First-principles data

- a-GaZnO (Ga:Zn = 2:1), Zn atom (neighbours O at 1.94, 1.96, 1.99 and 2.01 Å; nearest metal Zn at 3.01 Å), quenched structure 4, no defects: LAK ΔSCF on r²SCAN geometries (remark: not checked against measurements; a learned potential made the glass) XPS chemical shift ΔE_b of the Zn 2p level relative to its mean in the defect-free film -0.31 eV
- a-GaZnO (Ga:Zn = 1:5), Zn atom (with a share of the trapped electrons; neighbours O at 1.92, 1.94 and 2.01 Å; nearest metal Zn at 2.47 Å; 4.43 Å from the defect) at interstitial H (charge -1; as a hydroxyl; nearest metals Ga at 2.2 Å, Ga at 2.5 Å, Zn at 2.6 Å, Zn at 2.6 Å and Zn at 2.9 Å): HSE06 ΔSCF on r²SCAN geometries (remark: not checked against measurements; a learned potential made the glass; it may ionize in a larger cell; metals trap two of the electrons, and in HSE06 such forms are almost never as stable as charge +1; without the cell's charged background, about 0.2 eV higher per unit of positive charge) XPS chemical shift ΔE_b of the Zn 2p level relative to its mean in the defect-free film -0.27 eV
- a-InZnO (In:Zn = 1:3), Zn atom (with a share of the trapped electrons; neighbours O at 1.93 and 2.05 Å; nearest metal Zn at 2.37 Å; 1.65 Å from the defect) at an O vacancy with one H 3.2 Å away (charge -1; as H on metal; the missing O was bonded to 4 Zn; the metals nearest to the vacant site are Zn at 1.5 Å, Zn at 1.6 Å, Zn at 2.0 Å, Zn at 2.7 Å and Zn at 3.2 Å): r²SCAN ΔSCF (remark: not checked against measurements; a learned potential made the glass; it may ionize in a larger cell; metals trap two of the electrons, and in HSE06 such forms are almost never as stable as charge +1; without the cell's charged background, about 0.2 eV higher per unit of positive charge) XPS chemical shift ΔE_b of the Zn 2p level relative to its mean in the defect-free film 0.26 eV
- amorphous In-Zn oxide (In:Zn = 2:1), Zn atom (neighbours O at 1.96, 2.07, 2.14 and 2.16 Å; H at 1.82 Å; nearest metal Zn at 2.96 Å; 1.82 Å from the defect) at two interstitial H from a split H2 (charge 0; as one H on metal and a hydroxyl; the metals nearest to either H are Zn at 1.8 Å, In at 2.0 Å, Zn at 2.5 Å, In at 2.6 Å and In at 2.6 Å): LAK ΔSCF on r²SCAN geometries (remark: not checked against measurements; a learned potential made the glass) XPS chemical shift ΔE_b of the Zn 2p level relative to its mean in the defect-free film 0.14 eV
- In-Ga-Zn oxide (amorphous, 5:1:6 metal atomic ratio), Zn atom (neighbours O at 1.91, 1.95 and 2.00 Å; H at 1.71 Å; nearest metal Ga at 2.82 Å; 1.71 Å from the defect) at an O vacancy holding one H (charge -1; as H on metal; the missing O was bonded to 2 In and 2 Zn; nearest metals Zn at 1.8 Å, In at 1.9 Å, In at 1.9 Å, Zn at 2.5 Å and Zn at 3.1 Å): r²SCAN ΔSCF (remark: not checked against measurements; a learned potential made the glass; the structure isn't a minimum in HSE06; metals trap two of the electrons, and in HSE06 such forms are almost never as stable as charge +1; without the cell's charged background, about 0.2 eV higher per unit of positive charge) XPS chemical shift ΔE_b of the Zn 2p level relative to its mean in the defect-free film 0.49 eV
- InGaZnO4 (amorphous, quench rate = 3 K/ps), Zn atom (neighbours O at 1.96, 2.00, 2.06 and 2.22 Å; H at 1.74 Å; nearest metal In at 2.86 Å; 1.74 Å from the defect) at an O vacancy with one H 2.4 Å away (charge -1; as H on metal; the missing O was bonded to 2 Ga and 1 Zn; the metals nearest to the vacant site are Zn at 1.4 Å, Ga at 1.4 Å, Ga at 2.0 Å, Zn at 3.4 Å and Zn at 3.7 Å): HSE06 ΔSCF on r²SCAN geometries (remark: not checked against measurements; a learned potential made the glass; it may ionize in a larger cell; metals trap two of the electrons, and in HSE06 such forms are almost never as stable as charge +1; without the cell's charged background, about 0.2 eV higher per unit of positive charge) XPS chemical shift ΔE_b of the Zn 2p level relative to its mean in the defect-free film -0.49 eV
- a-InZnO (In:Zn = 1:1), Zn atom (neighbours O at 1.95, 1.98 and 2.02 Å; H at 1.62 Å; nearest metal Zn at 2.78 Å; 1.62 Å from the defect) at an O vacancy holding one H (charge -1; as H on metal; the missing O was bonded to 1 In and 2 Zn; nearest metals Zn at 1.7 Å, Zn at 1.9 Å, In at 2.1 Å, Zn at 3.3 Å and Zn at 3.5 Å): r²SCAN ΔSCF (remark: not checked against measurements; a learned potential made the glass; it may ionize in a larger cell; metals trap two of the electrons, and in HSE06 such forms are almost never as stable as charge +1; without the cell's charged background, about 0.2 eV higher per unit of positive charge) XPS chemical shift ΔE_b of the Zn 2p level relative to its mean in the defect-free film 0.40 eV
- a-InZnO (In:Zn = 1:5), Zn atom (neighbours O at 1.87, 1.96, 2.04, 2.07 and 2.45 Å; nearest metal Zn at 2.74 Å; 3.59 Å from the defect) at interstitial H (charge +1; as a hydroxyl; nearest metals Zn at 2.2 Å, Zn at 2.3 Å, Zn at 2.4 Å, Zn at 2.5 Å and Zn at 2.6 Å): HSE06 ΔSCF on r²SCAN geometries (remark: not checked against measurements; a learned potential made the glass; without the cell's charged background, about 0.2 eV higher per unit of positive charge) XPS chemical shift ΔE_b of the Zn 2p level relative to its mean in the defect-free film 0.02 eV
- a-InZnO (In:Zn = 1:2), Zn atom (neighbours O at 1.94, 2.02, 2.05 and 2.23 Å; H at 1.66 Å; nearest metal In at 2.90 Å; 1.66 Å from the defect) at an O vacancy holding two H (charge 0; as two H on metals; the missing O was bonded to 2 In and 1 Zn; nearest metals Zn at 1.8 Å, In at 1.9 Å, In at 2.4 Å, In at 3.1 Å and Zn at 3.6 Å): HSE06 ΔSCF on r²SCAN geometries (remark: not checked against measurements; a learned potential made the glass) XPS chemical shift ΔE_b of the Zn 2p level relative to its mean in the defect-free film 0.04 eV
- In-Ga-Zn oxide (amorphous, 1:1:2 metal atomic ratio), Zn atom (neighbours O at 1.87, 1.87 and 1.92 Å; nearest metal Zn at 2.83 Å; 2.45 Å from the defect) at an O vacancy (charge +2; the missing O was bonded to 2 In, 1 Ga and 1 Zn; nearest metals In at 2.3 Å, Zn at 2.5 Å, Ga at 2.8 Å, In at 2.8 Å and Ga at 3.0 Å): HSE06 ΔSCF on r²SCAN geometries (remark: not checked against measurements; a learned potential made the glass; without the cell's charged background, about 0.2 eV higher per unit of positive charge) XPS chemical shift ΔE_b of the Zn 2p level relative to its mean in the defect-free film 1.06 eV
- α-Al2O3 (R-3c), La on Al's site next to Zn on Al's site, charge -1, atom: Zn with 6 O at 1.91 to 2.27 Å, part of the defect: HSE06 ΔSCF on r²SCAN geometries (remark: such values missed their lab check, which had only other elements) Zn 2p core-level binding energy shift relative to substitutional Zn on the Al site in charge state -1 0.13 eV
- wurtzite gallium nitride (P6_3mc), complex formed by Zn substituting for Ga and Sc substituting for Ga (Zn_Ga–Sc_Ga), charge -1, atom: Zn with 4 N at 2.02 Å, part of the defect: PBEsol ΔSCF on r²SCAN geometries (remark: such values missed their lab check, which had only other elements) Zn 2p core-level binding energy shift relative to substitutional Zn on the Ga site in charge state -1 0.05 eV
- sphalerite zinc selenide, complex formed by H at an interstitial site and a Se vacancy (H_i–V_Se), charge +1, atom: Zn with 1 H at 1.78 Å and 3 Se at 2.45 to 2.55 Å, 1.8 Å from the defect: HSE06 ΔSCF on r²SCAN geometries (remark: such values missed their lab check, which had only other elements) binding-energy shift of the Zn 2p photoemission peak from its position in the defect-free material 0.54 eV
- In-Ga-Zn oxide (amorphous, 1:1:4 metal atomic ratio), Zn atom (with a share of the trapped electrons; neighbours O at 1.94, 1.96 and 2.13 Å; nearest metal Zn at 2.53 Å; 1.61 Å from the defect) at an O vacancy (charge 0; the missing O was bonded to 1 In and 2 Zn; nearest metals Zn at 1.6 Å, Zn at 1.7 Å, In at 1.8 Å, Zn at 2.8 Å and In at 3.0 Å): HSE06 ΔSCF on r²SCAN geometries (remark: not checked against measurements; a learned potential made the glass) XPS chemical shift ΔE_b of the Zn 2p level relative to its mean in the defect-free film 0.18 eV
- In-Ga-Zn oxide (amorphous, 3:1:1 metal atomic ratio), nearest metal to an H on metal at interstitial H (charge -1): HSE06 ΔSCF on r²SCAN geometries (remark: not checked against measurements; a learned potential made the glass; without the cell's charged background, about 0.2 eV higher per unit of positive charge; some sites include a lasting rearrangement of the glass; most sites probably have a lower form) Zn 2p core-level shift (CLS) averaged over 11 Zn sites and referenced to the mean Zn binding energy in the defect-free film 0.08 eV, Zn 2p CLS (min. of 11 Zn sites, site BE minus average Zn BE in the defect-free film) -0.21 eV, Zn 2p binding energy minus its mean over Zn atoms in the defect-free film, highest of 11 sites where the atom in question is Zn 0.36 eV, average Zn 2p binding energy of the 7 sites bonded to 3 O and 1 H minus the average for Zn in the defect-free film 0.02 eV, average Zn 2p binding energy of the 4 sites bonded to 4 O and 1 H minus the average for Zn in the defect-free film 0.19 eV
- amorphous SiO2 on amorphous InGaZnO4 (model 2), Zn atom (bonded to 3 O at 1.90 to 2.11 Å and 1 N at 1.96 Å; bonded to the added N; 1.3 Å into the amorphous InGaZnO4 from the interface) at an O vacancy with added N (charge +1; 2.2 Å into the amorphous InGaZnO4 from the interface) in a stack: r²SCAN ΔSCF on HSE06 geometries (remark: atoms' shifts narrowly missed their lab check; one small model of the interface; includes a wider rearrangement of the stack; atoms move off their sites) XPS binding-energy shift of Zn 2p from the same atom's defect-free value 0.15 eV
- In-Ga-Zn oxide (amorphous, 1:2:1 metal atomic ratio), Zn atom (neighbours O at 1.90, 1.93 and 1.94 Å; H at 1.62 Å; nearest metal Zn at 3.05 Å; 1.62 Å from the defect) at an O vacancy holding two H (charge 0; as two H on metals; the missing O was bonded to 2 In, 1 Ga and 1 Zn; nearest metals Zn at 2.1 Å, In at 2.2 Å, Ga at 2.3 Å, In at 2.4 Å and In at 3.3 Å): HSE06 ΔSCF on r²SCAN geometries (remark: not checked against measurements; a learned potential made the glass) XPS chemical shift ΔE_b of the Zn 2p level relative to its mean in the defect-free film -0.36 eV
- In-Ga-Zn oxide (amorphous, 3:2:1 metal atomic ratio), Zn atom (neighbours O at 1.91, 1.91 and 2.09 Å; H at 1.64 Å; nearest metal Zn at 3.05 Å; 1.64 Å from the defect) at interstitial H (charge -1; as H on metal; nearest metals Zn at 1.6 Å, In at 1.9 Å, In at 2.8 Å, Ga at 3.1 Å and In at 3.4 Å): HSE06 ΔSCF on r²SCAN geometries (remark: not checked against measurements; a learned potential made the glass; usually not the lowest form at this charge; includes a lasting rearrangement of the glass; without the cell's charged background, about 0.2 eV higher per unit of positive charge) XPS chemical shift ΔE_b of the Zn 2p level relative to its mean in the defect-free film -0.03 eV
- a-GaZnO (Ga:Zn = 5:1), Zn atom (neighbours O at 1.93, 1.93, 2.06 and 2.15 Å; nearest metal Ga at 3.09 Å; 2.27 Å from the defect) at an O vacancy (charge +2; the missing O was bonded to 3 Ga and 1 Zn; nearest metals Zn at 2.3 Å, Ga at 2.4 Å, Ga at 2.5 Å, Ga at 2.6 Å and Ga at 3.2 Å): HSE06 ΔSCF on r²SCAN geometries (remark: not checked against measurements; a learned potential made the glass; includes a lasting rearrangement of the glass; without the cell's charged background, about 0.2 eV higher per unit of positive charge) XPS chemical shift ΔE_b of the Zn 2p level relative to its mean in the defect-free film 0.60 eV
- In-Ga-Zn oxide (amorphous, 2:3:1 metal atomic ratio), Zn atom (with a share of the trapped electrons; neighbours O at 2.00, 2.01 and 2.13 Å; nearest metal Ga at 2.45 Å; 1.63 Å from the defect) at an O vacancy (charge 0; the missing O was bonded to 2 In, 1 Ga and 1 Zn; nearest metals Zn at 1.6 Å, Ga at 1.7 Å, In at 2.4 Å, In at 2.6 Å and In at 3.5 Å): r²SCAN ΔSCF (remark: not checked against measurements; a learned potential made the glass) XPS chemical shift ΔE_b of the Zn 2p level relative to its mean in the defect-free film 0.20 eV
- a-GaZnO (Ga:Zn = 1:2), Zn atom (neighbours O at 1.85, 1.85 and 1.91 Å; nearest metal Zn at 2.96 Å; 2.18 Å from the defect) at an O vacancy (charge +2; the missing O was bonded to 1 Ga and 2 Zn; nearest metals Zn at 1.8 Å, Ga at 1.9 Å, Zn at 2.2 Å, Ga at 3.1 Å and Zn at 3.4 Å): HSE06 ΔSCF on r²SCAN geometries (remark: not checked against measurements; a learned potential made the glass; includes a lasting rearrangement of the glass; without the cell's charged background, about 0.2 eV higher per unit of positive charge) XPS chemical shift ΔE_b of the Zn 2p level relative to its mean in the defect-free film 1.00 eV
- In-Ga-Zn oxide (amorphous, 2:1:2 metal atomic ratio), Zn atom (with a share of the trapped electrons; neighbours O at 1.94, 1.99 and 2.09 Å; nearest metal Ga at 2.45 Å; 1.84 Å from the defect) at an O vacancy (charge 0; the missing O was bonded to 1 In, 1 Ga and 1 Zn; nearest metals Ga at 1.7 Å, Zn at 1.8 Å, Zn at 2.6 Å, In at 2.9 Å and Ga at 3.7 Å): r²SCAN ΔSCF (remark: not checked against measurements; a learned potential made the glass) XPS chemical shift ΔE_b of the Zn 2p level relative to its mean in the defect-free film -0.26 eV
- a-Al2O3 on a-InGaZnO4, Zn atom (bonded to 3 O at 1.99 to 2.10 Å and 1 Ga at 2.46 Å; 1.8 Å from the defect's centre; 3.9 Å into the amorphous InGaZnO4 from the interface) at an O vacancy (charge 0; 3.9 Å into the amorphous InGaZnO4 from the interface) in a stack: HSE06 ΔSCF (remark: atoms' shifts narrowly missed their lab check; one small model of the interface; includes a wider rearrangement of the stack) E_B − ⟨E_B⟩ for Zn 2p (average taken inside the amorphous InGaZnO4 without the defect) -0.35 eV